With r²SCAN, we obtain for monoclinic NbW3Mo6 in P2_1/m a nearest-neighbour Mo–Mo distance of 2.70 Å, a shortest W–Mo bond length of 2.70 Å and a shortest Nb–Mo bond length of 2.76 Å.
Calculations on monoclinic SrMgF4 in P2_1/c with r²SCAN (remark: elastically unstable) yield a C46 of -10.8 GPa.
Calculations on Sb-121 Moessbauer spectrometry of monoclinic Hg3SbI3 in Pm with r2SCAN+rVV10 yield an antimony isomer shift referenced to InSb of -0.27 mm/s, an antimony nuclear quadrupole coupling e²Qq of 3.85 mm/s, an antimony electric field gradient (Vzz) of 8.78 ×10²¹ V/m² and an asymmetry parameter of the electric field gradient at Sb of 0.99.
With r²SCAN, we obtain for orthorhombic Nb2AuB2 in Cmmm a nearest-neighbour B–B distance of 1.72 Å, a shortest Nb–B bond length of 2.37 Å and a shortest Au–B bond length of 2.79 Å.
Calculations on tetragonal GeMoO4 in I4_1md with r2SCAN+U yield a volume magnetization μ0M of 0.37 T.
Calculations on hexagonal Ta2Co3Si in P6_3/mmc with r²SCAN yield an unscreened Drude plasma energy of 2.94 eV, a smallest principal Drude plasma energy ħω_p of 2.85 eV, a first (lowest) plasmon energy of 21.75 eV, an αs (opaque sample) of 39 %, a visible light transmission (VLT) through a 10 nm film of 20 % and a bandwidth of hyperbolic dispersion of 0.00 eV.
With r²SCAN, we obtain for monoclinic CrSnS2 in C2/m an average Bader charge of Cr of 1.40 e, an average Bader charge of Sn of 0.51 e and an average Bader charge of S of -0.96 e.
Calculations on trigonal CsSrIrCl6 in P312 with r2SCAN+rVV10 yield a ΔEf of -1.8 eV per atom.
With r²SCAN, we obtain for orthorhombic Sc6Co5Pd in Cmmm a local magnetic moment on Pd of 0.10 μB.
With r²SCAN, we obtain for Ti8CrBi2 in Immm an average Bader charge of Ti of 0.60 e, an average Bader charge of Cr of -1.53 e and an average Bader charge of Bi of -1.65 e.
Calculations on monoclinic Mg5InGa in C2/c with r²SCAN yield an average Bader charge of Mg of 1.22 e, an average Bader charge of In of -2.99 e and an average Bader charge of Ga of -3.11 e.
With r²SCAN, we obtain for monoclinic Ba8Bi4O17 in Cm a shortest Bi–O bond length of 2.05 Å and a shortest Ba–O bond length of 2.47 Å.